According to G0W0@ωB97X-D3(BJ)//ωB97X-D3(BJ), gaseous CH2NHMe (name: methylaminomethyl radical) (remark: not checked against measurements) has a binding energy of occupied level 1 (counted from the highest, with levels of like energy grouped) of 6.7 eV, a binding energy of occupied level 2 (counted from the highest, with levels of like energy grouped) of 10.3 eV, a binding energy of occupied level 3 (counted from the highest, with levels of like energy grouped) of 11.7 eV, a binding energy of occupied level 4 (counted from the highest, with levels of like energy grouped) of 13.6 eV, a binding energy of occupied level 5 (counted from the highest, with levels of like energy grouped) of 13.9 eV and a binding energy of occupied level 6 (counted from the highest, with levels of like energy grouped) of 15.2 eV.
At the G0W0@ωB97X-D3(BJ)//ωB97X-D3(BJ) level, gaseous C2F5I (name: pentafluoroiodoethane) shows a binding energy of occupied level 1 (counted from the highest, with levels of like energy grouped) of 10.8 eV, a binding energy of occupied level 2 (counted from the highest, with levels of like energy grouped) of 12.8 eV, a binding energy of occupied level 3 (counted from the highest, with levels of like energy grouped) of 15.2 eV, a binding energy of occupied level 4 (counted from the highest, with levels of like energy grouped) of 16.0 eV, a binding energy of occupied level 5 (counted from the highest, with levels of like energy grouped) of 16.5 eV and a binding energy of occupied level 6 (counted from the highest, with levels of like energy grouped) of 16.9 eV.
At the G0W0@ωB97X-D3(BJ)//ωB97X-D3(BJ) level, gaseous c-C4F8O (name: octafluorotetrahydrofuran) shows a binding energy of occupied level 1 (counted from the highest, with levels of like energy grouped) of 13.2 eV, a binding energy of occupied level 2 (counted from the highest, with levels of like energy grouped) of 14.1 eV, a binding energy of occupied level 3 (counted from the highest, with levels of like energy grouped) of 14.9 eV, a binding energy of occupied level 4 (counted from the highest, with levels of like energy grouped) of 15.5 eV, a binding energy of occupied level 5 (counted from the highest, with levels of like energy grouped) of 16.2 eV and a binding energy of occupied level 6 (counted from the highest, with levels of like energy grouped) of 16.7 eV.
At the G0W0@ωB97X-D3(BJ)//ωB97X-D3(BJ) level, gaseous MoMeF2 (name: difluoro(methyl)molybdenum) (remark: not checked against measurements) shows a binding energy of occupied level 1 (counted from the highest, with levels of like energy grouped) of 8.9 eV, a binding energy of occupied level 2 (counted from the highest, with levels of like energy grouped) of 9.2 eV, a binding energy of occupied level 3 (counted from the highest, with levels of like energy grouped) of 9.4 eV, a binding energy of occupied level 4 (counted from the highest, with levels of like energy grouped) of 11.0 eV, a binding energy of occupied level 5 (counted from the highest, with levels of like energy grouped) of 11.4 eV and a binding energy of occupied level 6 (counted from the highest, with levels of like energy grouped) of 14.4 eV.
At the G0W0@ωB97X-D3(BJ)//ωB97X-D3(BJ) level, gaseous SiMe2(NH2) (name: amidodimethylsilicon) (remark: not checked against measurements) shows a binding energy of occupied level 1 (counted from the highest, with levels of like energy grouped) of 7.1 eV, a binding energy of occupied level 2 (counted from the highest, with levels of like energy grouped) of 10.2 eV, a binding energy of occupied level 3 (counted from the highest, with levels of like energy grouped) of 10.9 eV, a binding energy of occupied level 4 (counted from the highest, with levels of like energy grouped) of 10.9 eV, a binding energy of occupied level 5 (counted from the highest, with levels of like energy grouped) of 11.2 eV and a binding energy of occupied level 6 (counted from the highest, with levels of like energy grouped) of 12.4 eV.
According to G0W0@ωB97X-D3(BJ)//ωB97X-D3(BJ), gaseous CMe4 (name: neopentane) has a binding energy of occupied level 1 (counted from the highest, with levels of like energy grouped) of 11.6 eV, a binding energy of occupied level 2 (counted from the highest, with levels of like energy grouped) of 13.1 eV, a binding energy of occupied level 3 (counted from the highest, with levels of like energy grouped) of 14.2 eV, a binding energy of occupied level 4 (counted from the highest, with levels of like energy grouped) of 15.5 eV and a binding energy of occupied level 5 (counted from the highest, with levels of like energy grouped) of 18.0 eV.
According to G0W0@ωB97X-D3(BJ)//ωB97X-D3(BJ), gaseous SiH3(NSi2H6) (name: trisilylamine (TSA)) has a binding energy of occupied level 1 (counted from the highest, with levels of like energy grouped) of 10.1 eV, a binding energy of occupied level 2 (counted from the highest, with levels of like energy grouped) of 12.3 eV, a binding energy of occupied level 3 (counted from the highest, with levels of like energy grouped) of 12.4 eV, a binding energy of occupied level 4 (counted from the highest, with levels of like energy grouped) of 12.7 eV, a binding energy of occupied level 5 (counted from the highest, with levels of like energy grouped) of 13.9 eV and a binding energy of occupied level 6 (counted from the highest, with levels of like energy grouped) of 14.2 eV.
According to G0W0@ωB97X-D3(BJ)//ωB97X-D3(BJ), gaseous CrCl3 (name: chromium trichloride) (remark: not checked against measurements) has a binding energy of occupied level 1 (counted from the highest, with levels of like energy grouped) of 10.9 eV, a binding energy of occupied level 2 (counted from the highest, with levels of like energy grouped) of 11.4 eV, a binding energy of occupied level 3 (counted from the highest, with levels of like energy grouped) of 11.8 eV, a binding energy of occupied level 4 (counted from the highest, with levels of like energy grouped) of 12.5 eV, a binding energy of occupied level 5 (counted from the highest, with levels of like energy grouped) of 12.7 eV and a binding energy of occupied level 6 (counted from the highest, with levels of like energy grouped) of 12.8 eV.
According to G0W0@ωB97X-D3(BJ)//ωB97X-D3(BJ), gaseous NiOF (name: fluorooxonickel) (remark: not checked against measurements) has a binding energy of occupied level 1 (counted from the highest, with levels of like energy grouped) of 12.1 eV, a binding energy of occupied level 2 (counted from the highest, with levels of like energy grouped) of 12.4 eV, a binding energy of occupied level 3 (counted from the highest, with levels of like energy grouped) of 12.5 eV, a binding energy of occupied level 4 (counted from the highest, with levels of like energy grouped) of 12.6 eV, a binding energy of occupied level 5 (counted from the highest, with levels of like energy grouped) of 12.6 eV and a binding energy of occupied level 6 (counted from the highest, with levels of like energy grouped) of 12.6 eV.
According to G0W0@ωB97X-D3(BJ)//ωB97X-D3(BJ), gaseous AlH2(OH) (name: dihydrido(hydroxo)aluminium) has a binding energy of occupied level 1 (counted from the highest, with levels of like energy grouped) of 11.4 eV.
According to G0W0@ωB97X-D3(BJ)//ωB97X-D3(BJ), gaseous TaF4(NiPr2) (name: (diisopropylamido)tetrafluorotantalum) (remark: not checked against measurements) has a binding energy of occupied level 1 (counted from the highest, with levels of like energy grouped) of 9.8 eV, a binding energy of occupied level 2 (counted from the highest, with levels of like energy grouped) of 12.0 eV, a binding energy of occupied level 3 (counted from the highest, with levels of like energy grouped) of 12.7 eV, a binding energy of occupied level 4 (counted from the highest, with levels of like energy grouped) of 13.4 eV, a binding energy of occupied level 5 (counted from the highest, with levels of like energy grouped) of 13.7 eV and a binding energy of occupied level 6 (counted from the highest, with levels of like energy grouped) of 13.9 eV.
According to G0W0@ωB97X-D3(BJ)//ωB97X-D3(BJ), gaseous [InCl3]2 (name: indium trichloride dimer) has a binding energy of occupied level 1 (counted from the highest, with levels of like energy grouped) of 12.1 eV.
At the G0W0@ωB97X-D3(BJ)//ωB97X-D3(BJ) level, gaseous SnMe3(OMe) (name: methoxotrimethyltin) shows a binding energy of occupied level 1 (counted from the highest, with levels of like energy grouped) of 9.5 eV.
According to G0W0@ωB97X-D3(BJ)//ωB97X-D3(BJ), gaseous In(vinyl)2 (name: divinylindium) (remark: not checked against measurements) has a binding energy of occupied level 1 (counted from the highest, with levels of like energy grouped) of 7.2 eV, a binding energy of occupied level 2 (counted from the highest, with levels of like energy grouped) of 9.2 eV, a binding energy of occupied level 3 (counted from the highest, with levels of like energy grouped) of 9.7 eV, a binding energy of occupied level 4 (counted from the highest, with levels of like energy grouped) of 10.1 eV, a binding energy of occupied level 5 (counted from the highest, with levels of like energy grouped) of 11.8 eV and a binding energy of occupied level 6 (counted from the highest, with levels of like energy grouped) of 12.4 eV.
At the G0W0@ωB97X-D3(BJ)//ωB97X-D3(BJ) level, gaseous GeMe2Cl (name: chlorodimethylgermanium) (remark: not checked against measurements) shows a binding energy of occupied level 1 (counted from the highest, with levels of like energy grouped) of 8.3 eV, a binding energy of occupied level 2 (counted from the highest, with levels of like energy grouped) of 10.6 eV, a binding energy of occupied level 3 (counted from the highest, with levels of like energy grouped) of 10.8 eV, a binding energy of occupied level 4 (counted from the highest, with levels of like energy grouped) of 11.4 eV, a binding energy of occupied level 5 (counted from the highest, with levels of like energy grouped) of 11.7 eV and a binding energy of occupied level 6 (counted from the highest, with levels of like energy grouped) of 12.0 eV.
At the G0W0@ωB97X-D3(BJ)//ωB97X-D3(BJ) level, gaseous CH2FCHF (name: 1,2-difluoroethyl radical) (remark: not checked against measurements) shows a binding energy of occupied level 1 (counted from the highest, with levels of like energy grouped) of 9.5 eV, a binding energy of occupied level 2 (counted from the highest, with levels of like energy grouped) of 13.4 eV, a binding energy of occupied level 3 (counted from the highest, with levels of like energy grouped) of 13.5 eV, a binding energy of occupied level 4 (counted from the highest, with levels of like energy grouped) of 15.2 eV, a binding energy of occupied level 5 (counted from the highest, with levels of like energy grouped) of 16.1 eV and a binding energy of occupied level 6 (counted from the highest, with levels of like energy grouped) of 16.8 eV.
At the G0W0@ωB97X-D3(BJ)//ωB97X-D3(BJ) level, gaseous AsHBr2 (name: dibromoarsine) shows a binding energy of occupied level 1 (counted from the highest, with levels of like energy grouped) of 10.0 eV, a binding energy of occupied level 2 (counted from the highest, with levels of like energy grouped) of 10.6 eV, a binding energy of occupied level 3 (counted from the highest, with levels of like energy grouped) of 11.1 eV, a binding energy of occupied level 4 (counted from the highest, with levels of like energy grouped) of 12.4 eV, a binding energy of occupied level 5 (counted from the highest, with levels of like energy grouped) of 13.3 eV and a binding energy of occupied level 6 (counted from the highest, with levels of like energy grouped) of 14.0 eV.
According to G0W0@ωB97X-D3(BJ)//ωB97X-D3(BJ), gaseous Pt(MeCp)HMe2 (name: hydridodimethyl(methylcyclopentadienyl)platinum) (remark: not checked against measurements) has a binding energy of occupied level 1 (counted from the highest, with levels of like energy grouped) of 8.1 eV, a binding energy of occupied level 2 (counted from the highest, with levels of like energy grouped) of 8.3 eV, a binding energy of occupied level 3 (counted from the highest, with levels of like energy grouped) of 9.5 eV, a binding energy of occupied level 4 (counted from the highest, with levels of like energy grouped) of 10.1 eV, a binding energy of occupied level 5 (counted from the highest, with levels of like energy grouped) of 10.7 eV and a binding energy of occupied level 6 (counted from the highest, with levels of like energy grouped) of 11.9 eV.
At the G0W0@ωB97X-D3(BJ)//ωB97X-D3(BJ) level, gaseous MoO2(Me-amd) (name: (N,N'-dimethylacetamidinato)dioxomolybdenum) (remark: not checked against measurements) shows a binding energy of occupied level 1 (counted from the highest, with levels of like energy grouped) of 7.7 eV, a binding energy of occupied level 2 (counted from the highest, with levels of like energy grouped) of 9.1 eV, a binding energy of occupied level 3 (counted from the highest, with levels of like energy grouped) of 10.1 eV, a binding energy of occupied level 4 (counted from the highest, with levels of like energy grouped) of 10.8 eV, a binding energy of occupied level 5 (counted from the highest, with levels of like energy grouped) of 11.3 eV and a binding energy of occupied level 6 (counted from the highest, with levels of like energy grouped) of 11.5 eV.
At the G0W0@ωB97X-D3(BJ)//ωB97X-D3(BJ) level, gaseous Al(allyl)2 (name: bis(allyl)aluminium) (remark: not checked against measurements) shows a binding energy of occupied level 1 (counted from the highest, with levels of like energy grouped) of 6.9 eV, a binding energy of occupied level 2 (counted from the highest, with levels of like energy grouped) of 8.8 eV, a binding energy of occupied level 3 (counted from the highest, with levels of like energy grouped) of 9.2 eV, a binding energy of occupied level 4 (counted from the highest, with levels of like energy grouped) of 11.0 eV, a binding energy of occupied level 5 (counted from the highest, with levels of like energy grouped) of 11.3 eV and a binding energy of occupied level 6 (counted from the highest, with levels of like energy grouped) of 12.4 eV.
According to G0W0@ωB97X-D3(BJ)//ωB97X-D3(BJ), gaseous CHClBr2 (name: dibromochloromethane) has a binding energy of occupied level 1 (counted from the highest, with levels of like energy grouped) of 10.6 eV, a binding energy of occupied level 2 (counted from the highest, with levels of like energy grouped) of 11.1 eV, a binding energy of occupied level 3 (counted from the highest, with levels of like energy grouped) of 11.4 eV, a binding energy of occupied level 4 (counted from the highest, with levels of like energy grouped) of 12.3 eV, a binding energy of occupied level 5 (counted from the highest, with levels of like energy grouped) of 15.2 eV and a binding energy of occupied level 6 (counted from the highest, with levels of like energy grouped) of 15.4 eV.
According to G0W0@ωB97X-D3(BJ)//ωB97X-D3(BJ), gaseous Rh(OMe)3 (name: trimethoxorhodium) (remark: not checked against measurements) has a binding energy of occupied level 1 (counted from the highest, with levels of like energy grouped) of 8.7 eV, a binding energy of occupied level 2 (counted from the highest, with levels of like energy grouped) of 9.0 eV, a binding energy of occupied level 3 (counted from the highest, with levels of like energy grouped) of 10.3 eV, a binding energy of occupied level 4 (counted from the highest, with levels of like energy grouped) of 11.4 eV, a binding energy of occupied level 5 (counted from the highest, with levels of like energy grouped) of 12.3 eV and a binding energy of occupied level 6 (counted from the highest, with levels of like energy grouped) of 15.1 eV.
According to G0W0@ωB97X-D3(BJ)//ωB97X-D3(BJ), gaseous ZrCl(NH2) (name: amidochlorozirconium) (remark: not checked against measurements; a ground state's spin is unsure) has a binding energy of occupied level 1 (counted from the highest, with levels of like energy grouped) of 6.8 eV, a binding energy of occupied level 2 (counted from the highest, with levels of like energy grouped) of 7.1 eV, a binding energy of occupied level 3 (counted from the highest, with levels of like energy grouped) of 10.1 eV, a binding energy of occupied level 4 (counted from the highest, with levels of like energy grouped) of 11.4 eV, a binding energy of occupied level 5 (counted from the highest, with levels of like energy grouped) of 12.0 eV and a binding energy of occupied level 6 (counted from the highest, with levels of like energy grouped) of 13.4 eV.
At the G0W0@ωB97X-D3(BJ)//ωB97X-D3(BJ) level, gaseous BH2(OtBu) (name: (tert-butoxy)borane) shows a binding energy of occupied level 1 (counted from the highest, with levels of like energy grouped) of 10.9 eV, a binding energy of occupied level 2 (counted from the highest, with levels of like energy grouped) of 11.5 eV, a binding energy of occupied level 3 (counted from the highest, with levels of like energy grouped) of 12.3 eV, a binding energy of occupied level 4 (counted from the highest, with levels of like energy grouped) of 13.1 eV, a binding energy of occupied level 5 (counted from the highest, with levels of like energy grouped) of 13.5 eV and a binding energy of occupied level 6 (counted from the highest, with levels of like energy grouped) of 13.5 eV.